## CoSi2 on InP(110)
r2SCAN results
interface energy: 1.53 J/m²

## ZrSiSe(001)/SrSn(010) interface
r²SCAN+rVV10 results
work of separation: 0.95 J/m²
shortest distance across: 3.00 Å
contact potential: 2.83 eV

## Pd₇Se₄(110)/SrCN₂(011̄2)
r²SCAN+rVV10 with HSE06 band edges results
remark: this method failed a lab check: a barrier's change between two metals on one substrate
electron barrier: 2.58 eV
hole barrier: 1.82 eV

## YPtSb(110)/LaSeF(101̄2) junction
r²SCAN+rVV10 with HSE06 band edges results
valence offset (film less substrate): 1.89 eV
conduction offset (film less substrate): 0.09 eV

## TiSi(111)/Si(001) interface with S substituted for Si, 1.12×10¹⁴ per cm²
HSE06 results
remark: a lone dopant may differ; an idealized interface; the same calculation in r2SCAN failed its lab check
segregation energy (from the interior of TiSi): -1.17 eV
shift of the electron barrier (doped less clean): -0.05 eV

## I-42d CdSnAs2(110) on R-3c AlF3(11-20)
r²SCAN+rVV10 with HSE06 band edges results
valence offset (film less substrate): 7.11 eV
conduction offset (film less substrate): -3.45 eV

## Fm-3m LiBr(100) on Pnma La2TiO5(100)
r²SCAN+rVV10 with HSE06 band edges results
valence offset (film less substrate): 0.02 eV
conduction offset (film less substrate): 1.06 eV

## ZnAs(010)/SrN₂O₆(110) interface
r²SCAN+rVV10 results
work of separation: 0.43 J/m²
shortest distance across: 2.16 Å
interface dipole: 0.45 eV

## Al₃Ta on HfO₂
r2SCAN results
remark: a learned potential made the glass; this method failed a lab check: effective work function on HfO₂
effective work function: 3.571 eV

## junction between InAs₁₋ₓPₓ (x = 0.25) and InₓGa₁₋ₓAs (x = 0.8125) (substrate: InAs(001))
HSE06 + spin-orbit coupling results
electron barrier from the first layer into the second: -0.096 eV
hole barrier from the first layer into the second: -0.113 eV
calculated first layer's gap: 0.471 eV
calculated second layer's gap: 0.262 eV

## O interstitial at the B-type CoSi₂(111)/Si(111) interface, 0.65×10¹⁴ per cm²
r2SCAN results
remark: the contact is strongly strained; an idealized interface; this method failed its lab check
segregation energy (from the interior of Si): 0.02 eV
segregation energy (from the interior of CoSi2): -1.23 eV

## ThOS(001)/CdZnTe₂(001) [zincblende (100)] junction
r²SCAN+rVV10 with HSE06 band edges results
valence offset (film less substrate): -1.90 eV
conduction offset (film less substrate): -1.58 eV